According to B3LYP-D4/C-PCM with no outer waters, [Mo(NH3)(OH)(H2O)4]²⁺ in aqueous solution (octahedrally coordinated, quartet spin state) has a molybdenum–nitrogen bond distance for the ammine ligand of 2.189 Å, a length of the Mo–O(H) bond of 1.999 Å, a min. Mo–water bond length of 2.159 Å and a greatest molybdenum–oxygen bond length to an aqua ligand of 2.226 Å.